KLiNb2S6 (space group R3) by SevenNet-0 (machine-learned potential) → elastic constant C44 3.65 GPa, Poisson's ratio (Hill average) 0.319, longitudinal speed of sound in a polycrystal 3.371 km/s, transverse speed of sound in a polycrystal 1.739 km/s, elastic Debye temperature 196.0 K
MgCoNi2B (space group P4/mmm, No. 123) by LDA → elastic constant C44 74.43 GPa, Poisson's ratio (Hill average) 0.294, longitudinal speed of sound in a polycrystal 6.858 km/s, transverse speed of sound in a polycrystal 3.703 km/s, elastic Debye temperature 559.4 K
SrAuAs (space group P63/mmc, No. 194) by vdW-DF3-opt2 → elastic constant C44 28.16 GPa, Poisson's ratio (Hill average) 0.261, longitudinal speed of sound in a polycrystal 3.645 km/s, transverse speed of sound in a polycrystal 2.074 km/s, elastic Debye temperature 236.1 K
FrLiHgS2 (space group I-4m2, No. 119) by PET-MAD-S 1.6 (machine-learned potential) → elastic constant C44 15.47 GPa, Poisson's ratio (Hill average) 0.238, longitudinal speed of sound in a polycrystal 2.910 km/s, transverse speed of sound in a polycrystal 1.707 km/s, elastic Debye temperature 186.7 K
Ag8Sn (space group I4/mmm, No. 139) by PET-OMat-S (machine-learned potential) → elastic constant C44 31.26 GPa, Poisson's ratio (Hill average) 0.394, longitudinal speed of sound in a polycrystal 3.310 km/s, transverse speed of sound in a polycrystal 1.387 km/s, elastic Debye temperature 176.6 K
CoPt6Sn (space group P4/mmm, No. 123) by PET-OMat-S (machine-learned potential) → elastic constant C44 61.39 GPa, Poisson's ratio (Hill average) 0.380, longitudinal speed of sound in a polycrystal 3.900 km/s, transverse speed of sound in a polycrystal 1.716 km/s, elastic Debye temperature 230.2 K
Fe2CoB2 (space group P4/mbm) by SevenNet-0 (machine-learned potential) (remark: doubtful: it relaxed to a cell whose proportions differ from the given one's by over 8%) → elastic constant C44 136.9 GPa, Poisson's ratio (Hill average) 0.315, longitudinal speed of sound in a polycrystal 7.340 km/s, transverse speed of sound in a polycrystal 3.817 km/s, elastic Debye temperature 620.4 K
Cd3Zn3Se5Te (space group P3m1, No. 156) by PET-MAD-S 1.6 (machine-learned potential) → elastic constant C44 16.76 GPa, Poisson's ratio (Hill average) 0.326, longitudinal speed of sound in a polycrystal 3.763 km/s, transverse speed of sound in a polycrystal 1.913 km/s, elastic Debye temperature 213.6 K
Ca3Mg2Cu2As4 (space group P-3m1, No. 164) by SevenNet-l3i5 (machine-learned potential) → elastic constant C44 30.57 GPa, Poisson's ratio (Hill average) 0.263, longitudinal speed of sound in a polycrystal 4.932 km/s, transverse speed of sound in a polycrystal 2.796 km/s, elastic Debye temperature 332.6 K
Zn2SnSiAs4 (space group I-42m, No. 121) by PET-MAD-S 1.6 (machine-learned potential) → elastic constant C44 49.81 GPa, Poisson's ratio (Hill average) 0.249, longitudinal speed of sound in a polycrystal 4.678 km/s, transverse speed of sound in a polycrystal 2.703 km/s, elastic Debye temperature 312.9 K
Nb3VSi2Sn2 (space group P-6m2, No. 187) by PET-OMat-S (machine-learned potential) → elastic constant C44 125.8 GPa, Poisson's ratio (Hill average) 0.270, longitudinal speed of sound in a polycrystal 5.679 km/s, transverse speed of sound in a polycrystal 3.188 km/s, elastic Debye temperature 397.0 K
Zr2WSi2 (space group P4/mbm, No. 127) by MACE-MPA-0 (machine-learned potential) → elastic constant C44 139.4 GPa, Poisson's ratio (Hill average) 0.259, longitudinal speed of sound in a polycrystal 6.093 km/s, transverse speed of sound in a polycrystal 3.475 km/s, elastic Debye temperature 448.4 K
In4GaN5 (space group I-4) by PET-OMat-S (machine-learned potential) → elastic constant C44 90.25 GPa, Poisson's ratio (Hill average) 0.286, Vickers hardness (empirical estimate) 9.553 GPa, longitudinal speed of sound in a polycrystal 5.666 km/s, transverse speed of sound in a polycrystal 3.102 km/s, elastic Debye temperature 416.4 K
W2Cr3N5 (space group P-6m2, No. 187) by PET-OMat-S (machine-learned potential) → elastic constant C44 68.24 GPa, Poisson's ratio (Hill average) 0.219, longitudinal speed of sound in a polycrystal 5.847 km/s, transverse speed of sound in a polycrystal 3.507 km/s, elastic Debye temperature 549.9 K
AgCuTeO4 (space group I-4) by rVV10 → elastic constant C44 4.27 GPa, Poisson's ratio (Hill average) 0.414, longitudinal speed of sound in a polycrystal 3.217 km/s, transverse speed of sound in a polycrystal 1.233 km/s, elastic Debye temperature 167.3 K
Nb2Ti3N5 (space group P-6m2, No. 187) by PET-OMat-S (machine-learned potential) → elastic constant C44 141.1 GPa, Poisson's ratio (Hill average) 0.232, longitudinal speed of sound in a polycrystal 8.973 km/s, transverse speed of sound in a polycrystal 5.303 km/s, elastic Debye temperature 802.0 K
As4GeS8 (space group F-43m, No. 216) by vdW-DF3-opt2 → elastic constant C44 11.47 GPa, Poisson's ratio (Hill average) 0.403, longitudinal speed of sound in a polycrystal 3.962 km/s, transverse speed of sound in a polycrystal 1.596 km/s, elastic Debye temperature 190.8 K
NpCo2 (space group R-3m, No. 166) by PET-OMat-S (machine-learned potential) (remark: doubtful) → elastic constant C44 37.87 GPa, highest zone-centre vibration of the computed cell 321.8 cm⁻¹, Poisson's ratio (Hill average) 0.359, longitudinal speed of sound in a polycrystal 3.587 km/s, transverse speed of sound in a polycrystal 1.683 km/s, elastic Debye temperature 235.8 K
LaMn3O4 (space group Pm-3n, No. 223) by HSE06 → elastic constant C44 17.32 GPa, largest spin moment on one atom 4.160 μB, Poisson's ratio (Hill average) 0.380, longitudinal speed of sound in a polycrystal 5.711 km/s, transverse speed of sound in a polycrystal 2.516 km/s, elastic Debye temperature 356.9 K
SrCuSn2Ge (space group I4mm, No. 107) by PET-OMat-S (machine-learned potential) → elastic constant C44 16.90 GPa, Poisson's ratio (Hill average) 0.372, longitudinal speed of sound in a polycrystal 3.355 km/s, transverse speed of sound in a polycrystal 1.514 km/s, elastic Debye temperature 174.9 K
Al2B2P3As (space group P3m1, No. 156) by GGA-PBEsol → elastic constant C44 39.05 GPa, Poisson's ratio (Hill average) 0.275, Vickers hardness (empirical estimate) 8.133 GPa, longitudinal speed of sound in a polycrystal 7.462 km/s, transverse speed of sound in a polycrystal 4.157 km/s, elastic Debye temperature 544.5 K
ScPt6Cd (space group P4/mmm, No. 123), lattice parameters set to ScPt6Zn values by SevenNet-l3i5 (machine-learned potential) → elastic constant C44 92.04 GPa, Poisson's ratio (Hill average) 0.357, longitudinal speed of sound in a polycrystal 4.387 km/s, transverse speed of sound in a polycrystal 2.069 km/s, elastic Debye temperature 276.6 K
Nb5Ni2 (space group I4/mmm, No. 139), lattice parameters set to Nb5Pd2 values by MACE-MPA-0 (machine-learned potential) → elastic constant C44 29.17 GPa, Poisson's ratio (Hill average) 0.350, longitudinal speed of sound in a polycrystal 4.719 km/s, transverse speed of sound in a polycrystal 2.266 km/s, elastic Debye temperature 293.3 K
Al6NP4As (space group P3m1, No. 156) by GFN1-xTB (tight binding) → elastic constant C44 28.07 GPa, Poisson's ratio (Hill average) 0.297, Vickers hardness (empirical estimate) 5.022 GPa, longitudinal speed of sound in a polycrystal 6.667 km/s, transverse speed of sound in a polycrystal 3.583 km/s, elastic Debye temperature 438.7 K
Li2PdIn (space group F-43m, No. 216) by GGA-PBEsol → elastic constant C44 43.68 GPa, Poisson's ratio (Hill average) 0.352
CuW8 (space group I4/mmm) by EAM (force field) → elastic constant C44 146.7 GPa, Poisson's ratio (Hill average) 0.276, longitudinal speed of sound in a polycrystal 5.004 km/s, transverse speed of sound in a polycrystal 2.785 km/s, elastic Debye temperature 369.2 K
Mo6AlSi (space group P4/mmm, No. 123), lattice parameters set to Fe6AlSi values by PET-OMat-S (machine-learned potential) → elastic constant C44 150.5 GPa, Poisson's ratio (Hill average) 0.449
Sc2Pd4ZnIn (space group R-3m, No. 166) by PET-OMAD-S (machine-learned potential) → elastic constant C44 22.32 GPa, Poisson's ratio (Hill average) 0.400, longitudinal speed of sound in a polycrystal 4.297 km/s, transverse speed of sound in a polycrystal 1.756 km/s, elastic Debye temperature 233.7 K
Sc3Ir2Hg3 (space group P-62m, No. 189), lattice parameters set to Sc3Ir2Ag3 values by MACE-MPA-0 (machine-learned potential) → elastic constant C44 39.03 GPa, Poisson's ratio (Hill average) 0.334, longitudinal speed of sound in a polycrystal 3.728 km/s, transverse speed of sound in a polycrystal 1.860 km/s, elastic Debye temperature 234.2 K
PtAg4In (space group P-6m2) by MACE-MPA-0 (machine-learned potential) → elastic constant C44 5.96 GPa, Poisson's ratio (Hill average) 0.412
PtIn2 (space group I4/mcm, No. 140), lattice parameters set to RhIn2 values by MACE-MPA-0 (machine-learned potential) → elastic constant C44 29.04 GPa, Poisson's ratio (Hill average) 0.353, longitudinal speed of sound in a polycrystal 3.465 km/s, transverse speed of sound in a polycrystal 1.653 km/s, elastic Debye temperature 201.6 K
Ba2CaSb2 (space group P-3m1, No. 164) by LDA → elastic constant C44 14.84 GPa, Poisson's ratio (Hill average) 0.354, longitudinal speed of sound in a polycrystal 3.052 km/s, transverse speed of sound in a polycrystal 1.450 km/s, elastic Debye temperature 144.3 K